PBEsol ΔSCF on r2SCAN+rVV10 geometries run on adsorbate-free Mo (110) facet, surface Mo atom (bonded to 10 Mo, and to Cl of the adsorbate; 0.1 Å above the adsorbate-free surface's top heavy atom; one of 3 alike) beside intact adsorbed SiCl4, coverage 0.89 × 10¹⁴ cm⁻² (remark: its lab check passed, but had no case like this; at best metastable, as a reacted form is lower) finished: binding energy E_b of the molybdenum 3d5/2 level with respect to the Fermi energy after calibration to one experimental line = 227.73 eV, Mo 3d5/2 core-level shift with respect to the substrate line = -0.17 eV
PBEsol ΔSCF on r2SCAN+rVV10 geometries run on bare AlN(10-10), Mo atom (bonded to 2 O and 2 Cl, and to N of the surface) of intact adsorbed MoO2Cl2, coverage 1.08 per nm² (remark: its lab check passed, but had no case like this; partly dissociated, with a bond stretched by over 18%; its calibration, in a metal, may not carry over; at best metastable, as a reacted form is lower; less sure, as electrons probably drifted into a level that the hole pulls down; functionals disagree widely; less sure for a transition metal in a compound) finished: E_B(Mo 3d5/2) (adsorbate-free surface E_vac = 0, calibrated to one experimental line) = 236.52 eV
LAK ΔSCF on r2SCAN geometries run on amorphous Al2O3 sandwiched between Mo(110) electrodes with 6.2 additional O atoms/nm², Mo atom (bonded to 2 O at 2.19 to 2.20 Å and 7 Mo at 2.54 to 3.10 Å; in the electrode's outer plane) in a stack (remark: atoms' shifts narrowly missed their lab check; one small model of the interface; the stack has a lower, rebuilt form) finished: binding energy of the molybdenum 3d5/2 core level from the Fermi energy, calibrated using one experimental line = 228.14 eV, ΔBE (Mo 3d, vs. electrode-interior mean) = 0.02 eV
PBEsol ΔSCF on r2SCAN+rVV10 geometries run on hydroxylated α-cristobalite SiO2(101) (single silanols, 4.9 OH/nm²), Mo atom (in Cl3H3MoN2; bonded to N and 3 Cl, and to O of the surface) of the adsorbed product of the step O-MoCl4* + N2H4 → O-MoCl3(NHNH2)* + HCl (earlier: MoCl5 binds at O-H and loses Cl as HCl), coverage 0.61 × 10¹⁴ cm⁻² (remark: its lab check passed, but had no case like this; its calibration, in a metal, may not carry over; the product may have lower forms; about the mean of a spin-split line; functionals disagree widely; less sure for a transition metal in a compound) finished: E_B(Mo 3d5/2) (adsorbate-free surface E_vac = 0, calibrated to one experimental line) = 236.58 eV